{"formula": "monoclinic Nd2CoMnO6", "sg": "C2/c", "case": "transition: Curie", "xc": "r2SCAN+U fit to orders", "TC^MFA (total-energy mapping) [K]": 366, "Curie-Weiss temperature from energy mapping [K]": 365, "magnon band width W_mag (fit to spin configurations) [meV]": 130, "Dsw (energy-mapping method) [meV Å²]": 149}